When gallium aluminum arsenide (Ga2AlAs3) [Imm2] (ε_biax = +4.5% in the (001) plane, all other strains zero) is calculated with DFT-PBEsol, the strain energy per atom is 41.96 meV per atom and the ⟨σ∥⟩ (tension positive) is 5.910 GPa. We ran MACE-MPA-0 (machine-learned potential) on a sheet of SnGeSe2 (+1.2% biaxial strain in its plane) and found that its strain energy per atom is 2.157 meV per atom and its avg. in-plane σ2D (tension > 0) is 0.617 N/m. When intermetallic MnFe2 [C2/m] (ε_biax = -2.4% in the (010) plane, all other strains zero) is calculated with DFT-PBEsol (remark: doubtful), the strain energy per atom is 20.23 meV per atom. We ran DFT (r2SCAN) on ordered Mg0.75Zn0.25O [R-3m] (+1% strain along [11-20], no Poisson relaxation) and found that its strain energy per atom is 0.990 meV per atom and its uniaxial stress (+ tensile, − compressive) is 3.324 GPa. When intermetallic Ni3Cu3Sn2 [Pmm2] (ε_biax = +3% in the (100) plane, all other strains zero) is calculated with PET-OMat-S (machine-learned potential), the strain energy per atom is 20.73 meV per atom and the ⟨σ∥⟩ (tension positive) is 7.407 GPa. We ran GFN1-xTB (tight binding) on ordered NiGe0.25Si0.75 [Pm] (shear strain of +1.5% between the [100] and [001] directions) (remark: doubtful: it relaxed to a cell whose proportions differ from the given one's by over 8%) and found that its strain energy per atom is 0.392 meV per atom and its shearing stress (τ) is 0.564 GPa. We ran GFN1-xTB (tight binding) on rock-salt InN [Fm-3m] (+1.5% shear strain between [110] and [001]) and found that its strain energy per atom is 0.502 meV per atom and its shearing stress (τ) is 0.753 GPa. When a sheet of WSTe (-0.5% biaxial strain in its plane) is calculated with PET-MAD-S 1.6+D3(BJ) (machine-learned potential), the strain energy per atom is 0.789 meV per atom and the avg. in-plane σ2D (tension > 0) is -0.806 N/m.